First-principles data

## GaN in P42/mnm
GFN1-xTB (tight binding) results
energy relative to the wurtzite structure: 45.66 meV/atom